Computed values

low quartz (silicon(IV) oxide), substitutional sulfur impurity at the oxygen site next to an interstitial hydrogen atom, q = 0, S = 1/2, approximately C1 symmetry
functional: PBEsol on HSE06 geometries
remark: this charge is never the stable one
total hydrogen spin population: 0.68 electrons
total oxygen spin population: 0.13 electrons
total sulfur spin population: 0.17 electrons
total silicon spin population: 0.03 electrons